compound, case, method, remark, result
bare (110) face of tungsten, "tetrakis(dimethylamido)molybdenum adsorbed on a full inhibitor layer of acetylacetone (enol) (bound by Hacac → C5H7O2* + ½ H2; 2.7 per nm²), 1.48 nm² cell", transition-state theory on r2SCAN+rVV10, not checked against measurements; with estimated vibrations, activation energy for molecular desorption from the Arrhenius equation at 250 °C 0.62 eV; log10 of the attempt frequency for molecular desorption in s⁻¹ at 250 °C 18.6; log10 of the rate coefficient for molecular desorption in s⁻¹ at 150 °C 11.2; log10 of the rate coefficient for molecular desorption in s⁻¹ at 250 °C 12.7
bare (110) face of molybdenum, "bis(ethylbenzene)molybdenum adsorbed on a full inhibitor layer of aniline (bound by aniline → C6H6N* + ½ H2; 2.6 per nm²), 1.54 nm² cell", transition-state theory on r2SCAN+rVV10, not checked against measurements; a structure isn't fully relaxed; with estimated vibrations, activation energy for molecular desorption from the Arrhenius equation at 250 °C 0.82 eV; log10 of the attempt frequency for molecular desorption in s⁻¹ at 250 °C 18.4; log10 of the rate coefficient for molecular desorption in s⁻¹ at 150 °C 8.6; log10 of the rate coefficient for molecular desorption in s⁻¹ at 250 °C 10.5; log10 of the rate coefficient for molecular desorption in s⁻¹ at 350 °C 11.8
a-HfO2 with a surface OH coverage of 6.7 per nm², "HfCl4 adsorbed on a full inhibitor layer of hexanethiol (bound by HexSH + OH* → C6H13S* + H2O; 4.2 per nm²), 1.19 nm² cell", transition-state theory on optB88-vdW//r2SCAN+rVV10, "not checked against measurements; one patch of a glass that a learned potential made; the adsorbed precursor has a lower state, perhaps behind a barrier; with estimated vibrations", activation energy for molecular desorption from the Arrhenius equation at 250 °C 0.63 eV; log10 of the rate coefficient for molecular desorption in s⁻¹ at 150 °C 10.7; log10 of the rate coefficient for molecular desorption in s⁻¹ at 250 °C 12.1; log10 of the rate coefficient for molecular desorption in s⁻¹ at 350 °C 13.1
amorphous Si3N4 with surface densities of 4.3 NH2 and 4.3 NH per nm², "butanoic acid adsorbed, 1.16 nm² cell", transition-state theory on HSE06-D3(BJ)//r2SCAN+rVV10, not checked against measurements; one patch of a glass that a learned potential made; the slab has a lower form, activation energy for molecular desorption from the Arrhenius equation at 250 °C 1.12 eV; log10 of the rate coefficient for molecular desorption in s⁻¹ at 150 °C 4.8; log10 of the rate coefficient for molecular desorption in s⁻¹ at 250 °C 7.4; log10 of the rate coefficient for molecular desorption in s⁻¹ at 350 °C 9.1; log10 of the rate coefficient for molecular desorption in s⁻¹ at 450 °C 10.3
a-SiO2 with a surface OH coverage of 4.1 per nm², "(cyclopentadienyl)trimethoxohafnium adsorbed on a full inhibitor layer of bis(dimethylamino)dimethylsilane (bound by SiMe2(NMe2)2 + H* → SiC4H12N* + C2H7N; 2.1 per nm²), 1.45 nm² cell", transition-state theory on optB88-vdW//r2SCAN+rVV10, not checked against measurements; one patch of a glass that a learned potential made; the slab has a lower form; with estimated vibrations, activation energy for molecular desorption from the Arrhenius equation at 250 °C 0.93 eV; log10 of the rate coefficient for molecular desorption in s⁻¹ at 150 °C 7.2; log10 of the rate coefficient for molecular desorption in s⁻¹ at 250 °C 9.4; log10 of the rate coefficient for molecular desorption in s⁻¹ at 350 °C 10.8
bare TiN(100), "HfCl4 adsorbed on a full inhibitor layer of bis(dimethylamino)dimethylsilane (bound by SiMe2(NMe2)2 → SiC4H12N* + C2H6N*; 1.1 per nm²), 1.78 nm² cell", transition-state theory on r2SCAN+rVV10, not checked against measurements; its electronic state is in doubt; with estimated vibrations, activation energy for molecular desorption from the Arrhenius equation at 250 °C 2.94 eV; log10 of the attempt frequency for molecular desorption in s⁻¹ at 250 °C 18.0; log10 of the rate coefficient for molecular desorption in s⁻¹ at 150 °C -17.1; log10 of the rate coefficient for molecular desorption in s⁻¹ at 250 °C -10.3; log10 of the rate coefficient for molecular desorption in s⁻¹ at 350 °C -5.8
a-Al2O3 with a surface OH coverage of 7.2 per nm², "MoCl5 adsorbed on a full inhibitor layer of HCOOH (bound by HCOOH + OH* → CHO2* + H2O; 4.5 per nm²), 1.11 nm² cell", transition-state theory on HSE06-D3(BJ)//r2SCAN+rVV10, not checked against measurements; one patch of a glass that a learned potential made; the slab has a lower form; with estimated vibrations, activation energy for molecular desorption from the Arrhenius equation at 400 °C 1.43 eV; log10 of the rate coefficient for molecular desorption in s⁻¹ at 250 °C 4.7; log10 of the rate coefficient for molecular desorption in s⁻¹ at 400 °C 7.8; log10 of the rate coefficient for molecular desorption in s⁻¹ at 550 °C 9.7
bare Ru(0001), "acetylacetone (enol) adsorbed, 1.01 nm² cell", transition-state theory on r2SCAN+rVV10, -, activation energy for molecular desorption from the Arrhenius equation at 250 °C 2.20 eV; log10 of the attempt frequency for molecular desorption in s⁻¹ at 250 °C 20.0; log10 of the rate coefficient for molecular desorption in s⁻¹ at 150 °C -6.1; log10 of the rate coefficient for molecular desorption in s⁻¹ at 250 °C -1.1; log10 of the rate coefficient for molecular desorption in s⁻¹ at 350 °C 2.3; log10 of the rate coefficient for molecular desorption in s⁻¹ at 450 °C 4.7
hydroxylated m-ZrO2(-111) with 4.5 bridging OH/nm², "MoCl5 adsorbed on a full inhibitor layer of butanethiol (bound by BuSH + OH* → C4H9S* + H2O; 3.0 per nm²), less one molecule per cell,, 1.33 nm² cell", transition-state theory on r2SCAN+rVV10, not checked against measurements; with estimated vibrations, activation energy for molecular desorption from the Arrhenius equation at 400 °C 2.17 eV; log10 of the attempt frequency for molecular desorption in s⁻¹ at 400 °C 17.8; log10 of the rate coefficient for molecular desorption in s⁻¹ at 250 °C -3.1; log10 of the rate coefficient for molecular desorption in s⁻¹ at 400 °C 1.5; log10 of the rate coefficient for molecular desorption in s⁻¹ at 550 °C 4.5
amorphous Ta2O5 with 4.7 OH per nm², "MoCl5 adsorbed on a full inhibitor layer of acetylacetone (enol) (bound by Hacac + OH* → C5H7O2* + H2O; 3.1 per nm²), 1.27 nm² cell", transition-state theory on r2SCAN+rVV10, not checked against measurements; one patch of a glass that a learned potential made; the slab has a lower form; with estimated vibrations, activation energy for molecular desorption from the Arrhenius equation at 400 °C 0.94 eV; log10 of the attempt frequency for molecular desorption in s⁻¹ at 400 °C 16.9; log10 of the rate coefficient for molecular desorption in s⁻¹ at 250 °C 7.8; log10 of the rate coefficient for molecular desorption in s⁻¹ at 400 °C 9.9; log10 of the rate coefficient for molecular desorption in s⁻¹ at 550 °C 11.1
a-WO3 with 4.1 OH/nm² (W native oxide model), "tetrakis(dimethylamido)hafnium adsorbed on a full inhibitor layer of trimethoxy(propyl)silane (bound by Si(nPr)(OMe)3 + H* → SiC5H13O2* + CH4O; 2.0 per nm²), less one molecule per cell,, 1.46 nm² cell", transition-state theory on r2SCAN+rVV10, not checked against measurements; one patch of a glass that a learned potential made; with estimated vibrations, activation energy for molecular desorption from the Arrhenius equation at 250 °C 0.97 eV; log10 of the attempt frequency for molecular desorption in s⁻¹ at 250 °C 19.1; log10 of the rate coefficient for molecular desorption in s⁻¹ at 150 °C 7.6; log10 of the rate coefficient for molecular desorption in s⁻¹ at 250 °C 9.8; log10 of the rate coefficient for molecular desorption in s⁻¹ at 350 °C 11.3
a-TiO2 with a surface OH coverage of 4.1 per nm², "HfCl4 adsorbed on a full inhibitor layer of butylphosphonic acid (bound by BuPO3H2 + OH* → PC4H10O3* + H2O; 3.4 per nm²), 1.46 nm² cell", transition-state theory on ωB97M-V//r2SCAN+rVV10, not checked against measurements; one patch of a glass that a learned potential made; with estimated vibrations, activation energy for molecular desorption from the Arrhenius equation at 250 °C 1.86 eV; log10 of the rate coefficient for molecular desorption in s⁻¹ at 150 °C -4.8; log10 of the rate coefficient for molecular desorption in s⁻¹ at 250 °C -0.5; log10 of the rate coefficient for molecular desorption in s⁻¹ at 350 °C 2.3